Calculated properties

When Ca4ZnO5 [I4] (+5.4% shear strain between [001] and [110]) is calculated with GGA-PBEsol, the lowest zone-center optical phonon frequency (negative if imaginary) is 98.74 cm⁻¹.
We ran PET-OMAD-S (machine-learned potential) on WRhPt [Imm2] and found that its lowest zone-center optical phonon frequency (negative if imaginary) is 109.7 cm⁻¹.
We ran HSE06 on TaPt [Cmcm] and found that its lowest zone-center optical phonon frequency (negative if imaginary) is 87.52 cm⁻¹.
We ran HSE06 on V3B4 [Immm] and found that its lowest zone-center optical phonon frequency (negative if imaginary) is 240.9 cm⁻¹.